Computed values

At the r2SCAN with HSE06 band edges level, the Li self-interstitial (Liᵢ) in monoclinic LiTa₃O₈ [C2/c] (remark: further charges may be stable) shows a zero-phonon line energy E_ZPL for capture of a hole by the defect with charge 0 of 4.57 eV, a relaxation energy E_rel (hole capture, initial charge 0) of 0.62 eV, an average vibrational quantum for hole capture by a center of charge 0 of 91 meV, a lower-bound estimate of the Huang–Rhys parameter S for hole trapping in charge state 0 of 6.8, a classical nonradiative hole-trapping barrier (defect charge 0 before capture) of 6.27 eV and a peak photon energy emitted if hole capture by the 0 charge state is radiative of 3.95 eV.
According to r2SCAN with HSE06 band edges, Mg-site Li (LiMg) in orthorhombic YMgInS₄ [Imma] has a 0–0 transition energy for electron capture starting from charge state 0 of 1.11 eV, a reorganization energy for electron capture by the q = 0 defect of 0.65 eV, an average phonon energy for electron capture in charge state 0 of 25 meV, a lower bound to the Huang-Rhys S factor for electron capture at a centre in charge state 0 of 25.6, a classical energy barrier to non-radiative electron capture by the defect in charge state 0 of 0.08 eV and an emission peak energy for radiative electron capture in charge state 0 of 0.45 eV.
At the r2SCAN with HSE06 band edges level, Li-site Eu (EuLi) in orthorhombic Li₂MgBr₄ [Cmmm] shows a 0–0 transition energy for electron capture starting from charge state +2 of 4.63 eV, a reorganization energy for electron capture by the q = +2 defect of 0.52 eV, an average phonon energy for electron capture in charge state +2 of 25 meV, a lower bound to the Huang-Rhys S factor for electron capture at a centre in charge state +2 of 20.8, a classical energy barrier to non-radiative electron capture by the defect in charge state +2 of 8.09 eV and an emission peak energy for radiative electron capture in charge state +2 of 4.11 eV.
At the DD-RSH-CAM level, Cd on the Te site (CdTe) in cubic ordered Mg₀.₇₅Cd₀.₂₅Te [P4̄3m] (remark: further charges may be stable) shows a zero-phonon line energy E_ZPL for capture of a hole by the defect with charge +1 of 1.93 eV, a relaxation energy E_rel (hole capture, initial charge +1) of 0.75 eV, a peak photon energy emitted if hole capture by the +1 charge state is radiative of 1.18 eV and a luminescence band width at 300 K for capture of a hole by the defect with charge +1 of 0.47 eV.